According to PBEsol, Zr8AgAuIn2 (space group C2/m) has an aggregate compressional wave velocity VP of 4.261 km s⁻¹, a polycrystalline transverse sound velocity of 2.062 km s⁻¹ and a Debye temperature from elastic constants of 250.7 K.

At the N12 level, Tl₂MnSnS₄ (space group I4̄2m, No. 121) shows a volume per atom of 25 Å³ per atom.

According to SevenNet-0 (machine-learned potential), YCd2AsO6 (space group R3) has a lowest q = 0 optical phonon frequency ν_opt (minus sign if imaginary) of 70.65 cm^-1.

According to TM, Ru₂Ni (space group P3̄m1, No. 164) has a DOS within ~0.2 eV of EF of 1.423 states/eV per atom and an average vF of 3.562 10⁵ m/s.